Simulation summary

We ran transition-state theory on HSE06-D3(BJ)//r²SCAN+rVV10 (no better than guessing on published processes) on the initial uptake of HfCl4 after the inhibitor butanethiol (100 Pa; a layer with a one-molecule gap in each cell wherever it stays) on wurtzite CoO(0001) with 5.7 bridging OH per nm² (a model of cobalt's native oxide) versus amorphous SiO2 with 4.1 OH per nm² (precursor at 10 Pa) (remark: r2SCAN+rVV10 missed its lab check on sticking probabilities; first steps on ideal surfaces, not a film's selectivity; one patch of a glass that a learned potential made; the slab has a lower form; this approach missed its lab check on selectivity; uptake on oxidised Co is rough) and found that its lg of the uptake rate on surface-oxidised Co relative to that on SiO2, at 250 °C is -6.6 and its lg of the uptake rate on surface-oxidised Co relative to that on SiO2, at 350 °C is -6.2.